{"compound": "Ag5Cu", "space_group": "Amm2, no. 38", "system": "(010)-oriented surface, 7.0 Å thick film", "method": "HSE06 hybrid DFT", "density of states within about 0.2 eV of the Fermi level [states/eV per atom]": 0.269}
{"compound": "CaHgO2", "space_group": "P63/mmc, no. 194", "system": "(11-20)-oriented surface, 7.1 Å thick film", "method": "DFT (PBEsol)", "ionization potential [eV]": 4.8}
{"compound": "L10 CoPt", "system": "substitutional Mn on the Co site (MnCo), 25% Mn-doped", "method": "HISS", "remark": "doubtful: the cell isn't fully relaxed", "density of states within about 0.4 eV of the Fermi level [states/eV per atom]": 0.311, "spin polarisation near the Fermi level [%]": -40.92, "net spin moment of the cell [μB]": 12.52, "largest spin moment on one atom [μB]": 4.403}
{"compound": "monoclinic arsenic(III) selenide", "system": "substitutional S on the Se site (SSe) (site 1 of 3), 1/24 substitution", "method": "DD-r²SCANH", "calculated widest gap near the Fermi level [eV]": 2.107, "calculated gap between filled and empty levels [eV]": 2.107, "experiment": "undoped As2Se3 (P21/c): band gap = 1.8 eV"}
{"compound": "Sr2AlNbO6 (strontium aluminum niobate)", "space_group": "Fm-3m, no. 225", "system": "substitutional Na on the Al site (NaAl), 1/4 substitution", "method": "r²SCAN+rVV10", "substitution energy [eV]": 9.5}
{"compound": "La10Ag8ZnCu", "space_group": "I4/mmm, no. 139", "method": "HSE06 hybrid DFT", "remark": "doubtful: it includes the strain energy of another functional's geometry", "energy of mixing from La5Ag4Cu and La5Ag4Zn in the P4/mmm structure [meV/atom]": 3.088}
{"compound": "Mg5GaSn", "space_group": "P4/mmm, no. 123", "system": "substitutional Cd on the Ga site (CdGa), 1/8 substitution", "method": "DFT-LDA", "remark": "doubtful", "density of states within about 0.4 eV of the Fermi level [states/eV per atom]": 0.285}
{"compound": "VTe2H", "space_group": "R3m, no. 160", "system": "2D sheet, layer number N = 1", "method": "r2SCAN meta-GGA", "electron affinity [eV]": 4.0}
{"compound": "Sr3AuIn3Ge2", "space_group": "P-62m", "method": "r2SCAN meta-GGA", "calculated band gap [eV]": 0.0}
{"compound": "LaSeO3F", "space_group": "P21/m", "system": "(010) surface, 11.1 Å film", "method": "HSE06 hybrid DFT", "remark": "doubtful: the cells may differ in a second way, such as a distortion that only some of them made, so their differences needn't come from the stated change", "calculated smallest direct gap [eV]": 5.517}
{"compound": "AgSbS2", "space_group": "P-1", "method": "r2SCAN meta-GGA", "lattice constant a [Å]": 4.630, "lattice constant b [Å]": 6.803, "lattice constant c [Å]": 13.27}
{"compound": "HfTiGe", "space_group": "P4/nmm, no. 129", "system": "neutral interstitial O (O_i), cell size N_atoms = 24", "method": "r2SCAN meta-GGA", "density of states within about 0.4 eV of the Fermi level [states/eV per atom]": 0.624}
{"compound": "Hf5NbFe4", "space_group": "P4/mmm, no. 123", "system": "(110)-oriented surface, 8.8 Å thick film", "method": "HSE06 hybrid DFT", "density of states within about 0.2 eV of the Fermi level [states/eV per atom]": 0.584}
{"compound": "Zr3Co2PdAl3", "space_group": "P-62m, no. 189", "system": "(10-10)-oriented surface, 18.0 Å thick film", "method": "MACE-MPA-0 (machine-learned potential)", "surface energy [J/m2]": 1.9}
{"compound": "TaRh", "space_group": "P2/m, no. 10", "system": "(001)-oriented surface, 18.1 Å thick film", "method": "r²SCAN+SOC", "density of states within about 0.2 eV of the Fermi level [states/eV per atom]": 0.869}
{"compound": "orthorhombic copper germanium selenide", "space_group": "Imm2, no. 44", "system": "substitutional Pd on the Cu site (PdCu), 1/10 substitution", "method": "DFT (PBEsol)", "remark": "doubtful: it relaxed to a cell whose proportions differ from the given one's by over 8%", "density of states within about 0.4 eV of the Fermi level [states/eV per atom]": 0.276}
{"compound": "Pb3Sn2Se4Te", "space_group": "Cm, no. 8", "system": "neutral Pb-on-Sn antisite defect (PbSn) (next to 6 Se), 30-atom cell, μi = μi(pure element)", "method": "PET-MAD-S 1.6 (machine-learned potential)", "formation energy [eV]": -0.6}
{"compound": "Sc2Pd8Te", "space_group": "P4/mmm, no. 123", "system": "substitutional Ta on the Sc site (TaSc), 1/6 substitution", "method": "HSE06 hybrid DFT", "substitution energy [eV]": 1.9}
{"compound": "KMnF4 (potassium tetrafluoromanganate(III))", "space_group": "P21/c, no. 14", "method": "r²SCAN+rVV10", "magnetic moment [μB/atom]": 0.7}
{"compound": "ordered In0.875Ga0.125P0.875As0.125", "space_group": "Pm, no. 6", "system": "neutral In vacancy defect (VIn) (site 4 of 7), cell size N_atoms = 32", "method": "MS-PBEl", "calculated widest gap near the Fermi level [eV]": 0.661, "calculated gap between filled and empty levels [eV]": 0.000}
{"compound": "CaMg3O4", "space_group": "Cmmm, no. 65", "system": "substitutional Bi on the Ca site (BiCa), 1/6 substitution", "method": "r2SCAN meta-GGA", "net spin moment of the cell [μB]": 1, "largest spin moment on one atom [μB]": 0.172}
{"compound": "CaTi2O4-type magnesium aluminum oxide", "system": "substitutional Mo on the Mg site (MoMg), 1/6 substitution", "method": "TASK", "net spin moment of the cell [μB]": 3.996, "largest spin moment on one atom [μB]": 3.348}
{"compound": "hexagonal lanthanum(III) oxide", "system": "substitutional Se on the O site (SeO) (4-fold site), 1/27 substitution", "method": "LC-ωPBE", "calculated widest gap near the Fermi level [eV]": 9.711, "calculated gap between filled and empty levels [eV]": 9.711, "experiment": "undoped La2O3 (P-3m1): band gap = 6.0 eV (approximate)"}
{"compound": "ZrAu3", "space_group": "Pmmn", "system": "(100) surface, 7.2 Å film", "method": "HISS+SOC", "remark": "doubtful: it includes the strain energy of another functional's geometry", "surface energy [J/m2]": 1.6}
{"compound": "UCr6P4", "space_group": "P-6m2, no. 187", "system": "neutral Cr-on-P antisite defect (CrP) (9-fold site), cell size N_atoms = 33", "method": "r²SCAN+rVV10", "density of states within about 0.4 eV of the Fermi level [states/eV per atom]": 1.042}
{"compound": "ZnTe", "space_group": "P6422", "system": "Mo substituting for Zn, 1 in 12", "method": "r2SCAN meta-GGA", "remark": "doubtful", "substitution energy [eV]": 2.4}
{"compound": "Cs2Se (caesium selenide)", "system": "(010)-cut slab, about 10 Å thick, with potassium in place of the outermost cesium", "method": "HSEsol", "calculated band gap [eV]": 2.6}
{"compound": "ordered In0.625Al0.375P0.875Sb0.125", "space_group": "Pm, no. 6", "system": "neutral Al-on-In antisite defect (AlIn) (site 2 of 5), 32-atom cell, μi = μi(pure element)", "method": "TPSS", "remark": "doubtful: it includes the strain energy of another functional's geometry", "formation energy [eV]": -0.9}
{"compound": "epsilon-titanium monoxide", "system": "substitutional Cr on the Ti site (CrTi) (3-fold site), 1/18 substitution", "method": "r²SCAN+rVV10", "density of states within about 0.4 eV of the Fermi level [states/eV per atom]": 0.225, "spin polarisation near the Fermi level [%]": 28.84, "net spin moment of the cell [μB]": 2.274}
{"compound": "CaMn2I6", "space_group": "P-31m", "system": "Te substituting for I, 1 in 18", "method": "rVV10", "substitution energy [eV]": 1.7}
{"compound": "hexagonal tungsten disilicide", "system": "substitutional vanadium on the Si site, 1/18 substitution", "method": "r²SCAN+D3(BJ)", "calculated gap between filled and empty levels [eV]": 0.000}
{"compound": "PdZn3", "space_group": "C2/m, no. 12", "system": "neutral Zn vacancy defect (VZn) (site 3 of 3), cell size N_atoms = 32", "method": "r2SCAN meta-GGA", "density of states within about 0.4 eV of the Fermi level [states/eV per atom]": 0.297}